Simulation summary

Q: What does r²SCAN give for amorphous Ta4N5 with one Ta atom replaced by Ag (site-averaged) (remark: not checked against measurements; a learned potential made the glass)?
A: The E_sub (vs. bulk Ag and bulk Ta) is 2.78 eV.

Q: What does rev-vdW-DF2//r2SCAN+rVV10 give for the etch step (*Ge)SiF3 + F(g) → *Ge• + SiF4(g) (F• breaking the last Si-Ge back bond, from the Si side; once the site has reacted with 2 F2) on Si0.5Ge0.5(100)-(2×1), with one F on each dimer atom (starting geometry around one Si atom: Si-F bonds of 1.56, 1.59 and 1.59 Å, Si-Ge bond of 2.36 Å, in a cell of 1.22 nm²) (remark: r2SCAN+rVV10 missed its lab check on barriers; its electronic state is in doubt; no saddle was found; one random arrangement of the alloy; semilocal DFT tends to lower or remove radicals' barriers)?
A: The overall activation energy with desorption included, taken as the largest climb from any state to a later one is 0.41 eV.